Within r²SCAN, La10Sn3Sb3 [P-62m, #189] is found to have a ρλ product along the least favorable axis of 55.4 ×10⁻¹⁶ Ω m² and a spin polarization of the current of 69 %.

La2O2(CO3) [C2/c, #15] was studied in r²SCAN, where its n-type DOS effective mass equals 2.4 m0, its conduction-band effective DOS at room temperature equals 9.5e+19 per cm³, its splitting between the lowest and second-lowest conduction bands equals 0.00 eV, its effective hole mass equals 2.2 m0, its density of states effective mass of holes equals 3.6 m0 and its NV (300 K) equals 1.7e+20 per cm³.

AgCoTe4 [C2/m] was studied in r2SCAN+rVV10, where its N(EF) including spin-orbit coupling equals 0.32 per eV per atom.

LaSc3Au2 [Pmc2_1, #26] was studied in r²SCAN, where its cell volume per atom equals 24 Å³ per atom.

Within r²SCAN, apatite-type Sr5(AsO4)3Cl is found to have an energy above the convex hull of 0.0 meV/atom, a cohesive energy (E_coh) of 5.09 eV/atom and a mass per unit volume of 4.49 g/cm³.

Within r²SCAN, Zr4Ag5 [I4/mmm] is found to have a density of states at the Fermi level of 0.65 per eV per atom.

Fr2BaZn3F12 [R-3m, #166] was studied in r²SCAN, where its calculated band gap equals 0.0 eV.

Ba2CuTi2F14 [C2/c, #15] was studied in r²SCAN, where its ΔHf equals -3.6 eV/atom.